With SevenNet-0 (machine-learned potential), we obtain for Sr2HfSnO6 (space group P4/mmm) a ΔEf of -2.82 eV per atom.
With rSCAN, we obtain for ReMoO6 (space group P4mm) (remark: doubtful: it includes the strain energy of another functional's geometry) a ΔEf of -1.89 eV per atom.
Calculations on Pb2Si3C5 (space group R3m) with PET-OMAD-S (machine-learned potential) yield a volume per atom of 13.2 Å³ per atom.
Calculations on CdZnTe2 (space group P3m1) (biaxially strained by +1.5% in the (0001) plane) with PET-OMAD-S (machine-learned potential) yield a softest optical mode frequency at q = 0 (negative if unstable) of 34.73 cm-1.
With PBEsol, we obtain for KNaBi2Hf4O12 (space group Pmm2) a volume per atom of 13.8 Å³ per atom.
With BLYP, we obtain for MgZr2O5 (space group Cmcm) (at a pressure of 5 GPa) a me* of 1.49 m_0.
Calculations on RuPd2Ni3Si3 (space group Amm2) with PBEsol yield a density of electronic states g(E) within roughly 0.2 eV on either side of the Fermi level of 0.463 states/eV per atom.
With HSE06@PBE, we obtain for CaYGaO4 (space group I4mm) a calculated bandgap of 5.59 eV.
With PBE, we obtain for a sheet of MoSeTe (remark: doubtful) an ionization potential (IP) of 5.50 eV.
Calculations on InGaAl2P4 (space group Pm) (+0.75% uniaxial strain along [010]) with r2SCAN yield a cell length a of 6.456 angstrom, a length of lattice vector b of 3.954 angstrom, a cell parameter along the c axis of 13.60 angstrom, a density of 3.467 g/cm3, an avg. NN distance rNN of 2.384 angstrom and a distance from phosphorus to the closest atom in its first coordination shell of 2.352 angstrom.
With PBEsol, we obtain for cubic perovskite lithium barium fluoride (remark: without LO-TO splitting) an ω_max(Γ) of 397 cm-1.
Calculations on Ir2Pd (space group I4/mmm) (-4.5% strain along the [001] axis, no transverse cell relaxation) with PBE (remark: without LO-TO splitting) yield an ω_max(Γ) of 220 cm-1.
Calculations on ZrTe2 (zirconium ditelluride) (space group P-3m1) with optB88-vdW yield a volume per atom of 31.7 Å³ per atom.
With PBE+U, we obtain for Ca2InCrO5 (space group Ima2) a ΔEf of -2.50 eV per atom.
Calculations on SrCaF4 (space group R-3m) (+3% biaxial strain in the (0001) plane, other dimensions held) with PBEsol yield a softest optical mode frequency at q = 0 (negative if unstable) of 106.6 cm-1.
Calculations on Pb2Hg2SeTe3 (space group Cm) with PBE (remark: doubtful) yield a reciprocal of the direction-averaged inverse hole effective mass of 0.177 m_0.
With optB86b-vdW, we obtain for LiNbNCl (space group P-6m2) (biaxially strained by +2.4% in the (0001) plane) a density of electronic states g(E) within roughly 0.2 eV on either side of the Fermi level of 0.557 states/eV per atom.
Calculations on rutile vanadium dioxide with PBE yield a density of 4.564 g/cm3, an avg. NN distance rNN of 1.931 angstrom, a cell length a of 4.601 angstrom, a cell parameter along the c axis of 2.851 angstrom and an avg. NN distance at the V site (6 neighbors) of 1.938 angstrom. In experiments on it, the density is 4.65 g/cm³ (C4 (rutile type)) and a = 4.53, c = 2.869 Å (rutile, tetragonal high-temperature phase).
With PBEsol, we obtain for RbNaF2 (space group R-3m) a volume per atom of 16.9 Å³ per atom.
Calculations on Cu2InScO4 (space group P-31m) with MACE-MPA-0+D3(BJ) (machine-learned potential) yield a transverse wave speed cT in a polycrystalline solid of 2.507 km s⁻¹ and a θD^el of 354.3 K.
With PBEsol, we obtain for Ni6AuHg (space group P-6m2) (biaxially strained by +2.25% in the (11-20) plane) a volume per atom of 12.6 Å³ per atom.
With SevenNet-l3i5 (machine-learned potential), we obtain for In3AlO6 (space group R3) (remark: without LO-TO splitting) an ω_max(Γ) of 614 cm-1.
Calculations on Hf3Ge3N8 (space group R3) with PBEsol (remark: doubtful) yield a reciprocal of the direction-averaged inverse hole effective mass of 3.155 m_0.
Calculations on InGa5N6 (space group Cm) (+1% uniaxial strain along [001]) with GFN1-xTB (tight binding) yield a total energy per atom referenced to zero strain of 0.682 meV per atom and a uniaxial stress (+ tensile, − compressive) of 1.599 GPa.